r2SCAN predicts that the magnesium platinum gallium silicide Mg3PtGa3Si2 [P-62m] has an ε_1 at 633 nm of 12 and an imaginary relative permittivity (2nk) at 633 nm of 36.

r2SCAN predicts that intermetallic Sc2Zn3Sn3 [Pmmm] has an ε_2^inter(0.5 eV) of 88, an ε_2^inter(0.75 eV) of 47, an ε_2^inter(1 eV) of 33, an ε_2^inter(1.25 eV) of 31, an ε_2^inter(1.5 eV) of 34 and an ε_2^inter(2 eV) of 31.